Calculated properties

TaNbB(1 5 0) surface (space group Cmcm, orthorhombic) / r2SCAN+rVV10 / work function: 4.74 eV
BaMn$_{2}$O$_{4}$ (space group Pbcm, orthorhombic) / r2SCAN+U / lowest optical vibration: 59 cm⁻¹
MgHg$_{2}$Te$_{3}$ (space group Cc, monoclinic) / strained cells' levels (r2SCAN, without spin-orbit coupling) / electrons' deformation potential: 4.8 eV
Ta$_{2}$Pt$_{3}$Se$_{8}$ (space group Pbam, orthorhombic) / DFT-r2SCAN / shear modulus: 19 GPa / Young's modulus: 47 GPa